{"formula": "orthorhombic EuZrS₃", "sg": "No. 62", "case": "recoil-free γ-ray resonance absorption by europium-151", "xc": "DFT (r2SCAN)", "isomer shift against EuF3 (Eu) [mm/s]": -11.2, "quadrupole coupling (Eu) [mm/s]": -5.13, "field gradient Vzz (Eu) [×10²¹ V/m²]": -4.08, "field gradient's asymmetry (Eu)": 0.31}
{"formula": "cubic perovskite EuPdH₃", "case": "recoil-free γ-ray resonance absorption by europium-151", "xc": "DFT (r2SCAN)", "isomer shift against EuF3 (Eu) [mm/s]": -11.4, "quadrupole coupling (Eu) [mm/s]": 0.00}
{"formula": "EuGdH4", "sg": "P4/mmm", "case": "151Eu Mössbauer spectrum", "xc": "DFT (r2SCAN)", "isomer shift against EuF3 (Eu) [mm/s]": -8.5, "quadrupole coupling (Eu) [mm/s]": -4.65, "field gradient Vzz (Eu) [×10²¹ V/m²]": -3.70, "field gradient's asymmetry (Eu)": 0.00}
{"formula": "monoclinic EuAmZrVO₆", "sg": "No. 8", "case": "recoil-free γ-ray resonance absorption by europium-151", "xc": "DFT (r2SCAN)", "isomer shift against EuF3 (Eu) [mm/s]": -9.1}
{"formula": "cubic EuPo", "sg": "No. 225", "case": "recoil-free γ-ray resonance absorption by europium-151", "xc": "r2SCAN+rVV10", "isomer shift against EuF3 (Eu) [mm/s]": -12.3, "quadrupole coupling (Eu) [mm/s]": 0.00}
{"formula": "EuHAsO4", "sg": "P2/c", "case": "151Eu Mössbauer spectrum", "xc": "DFT (r2SCAN)", "isomer shift against EuF3 (Eu) [mm/s]": -14.0, "quadrupole coupling (Eu) [mm/s]": 11.16, "field gradient Vzz (Eu) [×10²¹ V/m²]": 8.88, "field gradient's asymmetry (Eu)": 0.54}
{"formula": "orthorhombic EuY₂Se₄", "sg": "No. 62", "case": "recoil-free γ-ray resonance absorption by europium-151", "xc": "r2SCAN+rVV10", "isomer shift against EuF3 (Eu) [mm/s]": -12.9, "quadrupole coupling (Eu) [mm/s]": -2.74, "field gradient Vzz (Eu) [×10²¹ V/m²]": -2.18, "field gradient's asymmetry (Eu)": 0.76}
{"formula": "trigonal EuAs₂O₆", "sg": "No. 162", "case": "recoil-free γ-ray resonance absorption by europium-151", "xc": "DFT (r2SCAN)", "isomer shift against EuF3 (Eu) [mm/s]": -12.3, "quadrupole coupling (Eu) [mm/s]": -20.66, "field gradient Vzz (Eu) [×10²¹ V/m²]": -16.4, "field gradient's asymmetry (Eu)": 0.00}
{"formula": "orthorhombic RaCe₂EuO₆", "sg": "No. 26", "case": "recoil-free γ-ray resonance absorption by europium-151", "xc": "DFT (r2SCAN)", "isomer shift against EuF3 (Eu) [mm/s]": -8.9}
{"formula": "hexagonal Na₃Eu₃Bi₂Sb", "sg": "No. 189", "case": "recoil-free γ-ray resonance absorption by europium-151", "xc": "r2SCAN+rVV10", "isomer shift against EuF3 (Eu) [mm/s]": -11.6, "quadrupole coupling (Eu) [mm/s]": 10.90, "field gradient Vzz (Eu) [×10²¹ V/m²]": 8.67, "field gradient's asymmetry (Eu)": 0.10}
{"formula": "tetragonal EuScAs", "sg": "No. 139", "case": "recoil-free γ-ray resonance absorption by europium-151", "xc": "DFT (r2SCAN)", "isomer shift against EuF3 (Eu) [mm/s]": -8.9, "quadrupole coupling (Eu) [mm/s]": -2.73, "field gradient Vzz (Eu) [×10²¹ V/m²]": -2.17, "field gradient's asymmetry (Eu)": 0.00}
{"formula": "EuIr2B2", "sg": "Fddd", "case": "151Eu Mössbauer spectrum", "xc": "DFT (r2SCAN)", "isomer shift against EuF3 (Eu) [mm/s]": -7.6, "quadrupole coupling (Eu) [mm/s]": 15.40, "field gradient Vzz (Eu) [×10²¹ V/m²]": 12.3, "field gradient's asymmetry (Eu)": 0.10}
{"formula": "rhombohedral EuSn₃I₈", "sg": "No. 166", "case": "recoil-free γ-ray resonance absorption by europium-151", "xc": "r2SCAN+rVV10", "isomer shift against EuF3 (Eu) [mm/s]": -12.9, "quadrupole coupling (Eu) [mm/s]": -0.85, "field gradient Vzz (Eu) [×10²¹ V/m²]": -0.68, "field gradient's asymmetry (Eu)": 0.00}
{"formula": "Sr2Eu2P2O", "sg": "I4/mmm", "case": "151Eu Mössbauer spectrum", "xc": "r2SCAN+rVV10", "isomer shift against EuF3 (Eu) [mm/s]": -8.2, "quadrupole coupling (Eu) [mm/s]": -35.09, "field gradient Vzz (Eu) [×10²¹ V/m²]": -27.9, "field gradient's asymmetry (Eu)": 0.04}
{"formula": "orthorhombic EuYNi₂Ge₄", "sg": "No. 38", "case": "recoil-free γ-ray resonance absorption by europium-151", "xc": "DFT (r2SCAN)", "isomer shift against EuF3 (Eu) [mm/s]": -8.3, "quadrupole coupling (Eu) [mm/s]": 7.43, "field gradient Vzz (Eu) [×10²¹ V/m²]": 5.91, "field gradient's asymmetry (Eu)": 0.32}
{"formula": "triclinic KEuMo₂O₈", "sg": "No. 2", "case": "recoil-free γ-ray resonance absorption by europium-151", "xc": "DFT (r2SCAN)", "isomer shift against EuF3 (Eu) [mm/s]": 1.3}
{"formula": "Eu2MgReO6", "sg": "P21/c", "case": "151Eu Mössbauer spectrum", "xc": "DFT (r2SCAN)", "isomer shift against EuF3 (Eu) [mm/s]": -7.5}
{"formula": "orthorhombic EuCu₂", "sg": "No. 74", "case": "recoil-free γ-ray resonance absorption by europium-151", "xc": "DFT (r2SCAN)", "isomer shift against EuF3 (Eu) [mm/s]": -5.2, "quadrupole coupling (Eu) [mm/s]": -3.57, "field gradient Vzz (Eu) [×10²¹ V/m²]": -2.84, "field gradient's asymmetry (Eu)": 0.19}
{"formula": "trigonal CsEuCr₂O₈", "sg": "No. 164", "case": "recoil-free γ-ray resonance absorption by europium-151", "xc": "DFT (r2SCAN)", "isomer shift against EuF3 (Eu) [mm/s]": 1.8}
{"formula": "tetragonal EuNi₂SiP", "sg": "No. 107", "case": "recoil-free γ-ray resonance absorption by europium-151", "xc": "DFT (r2SCAN)", "isomer shift against EuF3 (Eu) [mm/s]": -5.9, "quadrupole coupling (Eu) [mm/s]": -2.31, "field gradient Vzz (Eu) [×10²¹ V/m²]": -1.84, "field gradient's asymmetry (Eu)": 0.17}
{"formula": "hexagonal Eu₃AlVS₇", "sg": "No. 173", "case": "recoil-free γ-ray resonance absorption by europium-151", "xc": "DFT (r2SCAN)", "isomer shift against EuF3 (Eu) [mm/s]": -5.9}
{"formula": "orthorhombic EuAl₂Se₄", "sg": "No. 66", "case": "recoil-free γ-ray resonance absorption by europium-151", "xc": "r2SCAN+rVV10", "isomer shift against EuF3 (Eu) [mm/s]": -14.0, "quadrupole coupling (Eu) [mm/s]": 7.47, "field gradient Vzz (Eu) [×10²¹ V/m²]": 5.94, "field gradient's asymmetry (Eu)": 0.49}
{"formula": "tetragonal EuFe₂As₂", "sg": "No. 139", "case": "recoil-free γ-ray resonance absorption by europium-151", "xc": "DFT (r2SCAN)", "isomer shift against EuF3 (Eu) [mm/s]": -11.5, "quadrupole coupling (Eu) [mm/s]": 3.97, "field gradient Vzz (Eu) [×10²¹ V/m²]": 3.16, "field gradient's asymmetry (Eu)": 0.58}
{"formula": "orthorhombic EuAuIn", "sg": "No. 62", "case": "recoil-free γ-ray resonance absorption by europium-151", "xc": "DFT (r2SCAN)", "isomer shift against EuF3 (Eu) [mm/s]": -8.5, "quadrupole coupling (Eu) [mm/s]": 8.05, "field gradient Vzz (Eu) [×10²¹ V/m²]": 6.40, "field gradient's asymmetry (Eu)": 0.07}